Computed values

crystal; space group; method; atomic volume [Å³ per atom]
Co₂Fe₄Pd; I4mm; r2SCAN; 12.1